Calculated properties

compound	system	functional	Bader charge on Li for defect charge state q = +1 [e]
2H-MoSe2	Li in an interstitial position (Li_i)	r2SCAN+rVV10	0.89